DFT results

r²SCAN run on Ag3 Ba1 La2 (space group P4/mmm, no. 123) finished: E_form = -0.24 eV/atom
GW (G0W0 from r2SCAN) run on Ca1 Lu2 O4 (space group Pnma, no. 62) finished: computed smallest valence-to-conduction band separation at the same k-point = 6.16 eV, quasiparticle renormalization factor Z at the VBM = 0.78, spectral weight of the quasiparticle peak at the CBM = 0.84, computed E_g^SOC = 5.96 eV, computed smallest same-k valence-to-conduction gap with SOC = 5.96 eV
r²SCAN run on Zr3C2S (space group P63/mmc) finished: R(450 nm) = 34 %, R(550 nm) = 43 %, R(633 nm) = 50 %, R(650 nm) = 50 %
r2SCAN+rVV10 run on Cl4 In1 K1 Mg1 (space group P2₁/m, no. 11) finished: EFG tensor eigenvalue V_zz for K = -1.24 ×10²¹ V/m², η of the EFG at K = 0.44, abs(C_Q) for K = 1.81 MHz, highest nuclear quadrupole resonance frequency of potassium = 0.931 MHz, EFG tensor eigenvalue V_zz for Mg = 0.51 ×10²¹ V/m², η of the EFG at Mg = 0.77
r2SCAN+U run on SrCoTaO5 (space group C2/c) finished: maximum spin moment within an atomic sphere = 2.85 Bohr magnetons
r²SCAN run on Mo1 Ni1 (space group P2₁/m, no. 11) (remark: metallic, and in good metals electrons carry most of the heat) finished: κ_e at 300 K (Wiedemann–Franz, PBEsol) = 39 W/mK, ratio of bulk to shear moduli (K/G) = 2.85, longitudinal acoustic velocity = 6.16 km s⁻¹, S-wave velocity V_S = 3.01 km s⁻¹, mean acoustic wave velocity = 3.38 km s⁻¹, Debye characteristic temperature = 430 K, κ_L,min = 1.2 W/mK
r²SCAN run on H7 N2 O12 P3 Zn4 (space group P1̄, no. 2) finished: distance between the nearest nitrogen and hydrogen atoms = 1.02 angstrom, distance between the nearest phosphorus and oxygen atoms = 1.52 angstrom, distance between the nearest zinc and oxygen atoms = 1.90 angstrom
r2SCAN + SOC run on Bi8 K2 Se13 (space group C2/m, no. 12) finished: valence-band spin splitting Δ_v = 0.00 meV, valence-band spin-splitting coefficient α = 0.00 eV Å, conduction-band spin splitting = 0.00 meV, spin-splitting parameter α of the conduction band = 0.00 eV Å
r²SCAN run on Cu8 Rh1 Zn6 (space group R3̄, no. 148) finished: average QTAIM charge of Rh = -0.69 e, average QTAIM charge of Cu = -0.08 e, average QTAIM charge of Zn = 0.22 e
r²SCAN run on Ba2 Cu1 Ir1 (space group Amm2, no. 38) finished: Ba 5p PDOS per atom integrated over occupied states = 6.0, E_F-referenced center of mass of the occupied Ba 5p partial DOS = -13.92 eV, Ir 5d PDOS per atom integrated over occupied states = 8.7, E_F-referenced center of mass of the occupied Ir 5d partial DOS = -1.79 eV, Cu 3d PDOS per atom integrated over occupied states = 9.8, E_F-referenced center of mass of the occupied Cu 3d partial DOS = -2.96 eV
r2SCAN+rVV10 run on C₁₀H₆Cd₂O₁₀ (space group C2/c, no. 15) finished: hole band mass in a direction inclined at 11° to [001] = 16 m_0, hole mass along the b-axis = 26 m_0, hole effective mass m_h* at 11° from the (100) normal = 47 m_0
r²SCAN run on Ag1 Pb1 S3 Sb1 (space group P2₁/c, no. 14) finished: electron density-of-states effective mass = 0.92 m_0, effective density of states at the conduction band edge at 300 K = 2.2e+19 per cm³, energy distance from the lowest conduction band to the next = 0.00 eV, m_h = 1.1 m_0, density of states effective mass of holes = 1.8 m_0, effective density of states in the valence band at 300 K = 6e+19 per cm³